With r2SCAN+rVV10, we obtain for the removal of one surface atom as SiF3(g) on initially clean Si(111)-(2×2) adatom–rest-atom surface after adsorption of 15.6 F atoms per nm² (surface unit cell of 1.53 nm²) (remark: not checked against measurements; a rebuilt layer, which a real surface needn't reach; an upper bound) a removal energy at the easiest site found, with any ligands taken from the surface of 3.15 eV.